crystal, case, theory, remark, quadrupole coupling constant C_Q of ¹¹⁵In [MHz]
reduced-density amorphous InGaZnO4 (ρ = 4.75 g cm⁻³), "In atom (bonded to 4 O and 1 H; to 5 O without the defect; 2.07 Å from the defect) at an O vacancy holding two H (charge +2; as one H on metal and a hydroxyl; the missing O was bonded to 1 In, 1 Ga and 1 Zn; nearest metals Ga at 1.8 Å, In at 2.1 Å, Zn at 2.6 Å, Ga at 3.1 Å and Zn at 3.8 Å)", LAK on r2SCAN geometries, "such values missed their lab check, which had only other elements; a learned potential made the glass", 175